DFT results

At the DFT (PBEsol) level, the band of the O-H stretch of weakly hydrogen-bonded OH bonded to Ga and Si (one mode per cell) at the reacting site before the step Ga-O-H* + HfCl4 → Ga-O-HfCl3* + HCl (earlier: GaMe3 binds at O-H and loses Me as CH4, then H2O replaces the grafted group's Me with OH, releasing CH4 (twice)) on SiO2(101) (α-cristobalite, 4.9 single silanols/nm²) (A_cell = 1.6 nm²) (remark: such values missed their lab check in r2SCAN+rVV10; another conformer than in r2SCAN+rVV10) shows a vibrational frequency in the harmonic approximation of 3160 cm-1.